DFT results

Crystal	Space group	Method	Shear modulus [GPa]	Young's modulus [GPa]
Ta5Te4	I4/m, No. 87	GGA-PBEsol	41	109
LiV6O7	C2/m	r²SCAN	96	243
Y2Os3Ir	R-3m, No. 166	r²SCAN	59	162
HoErOs2B4	P21/m, No. 11	r2SCAN+rVV10	144	356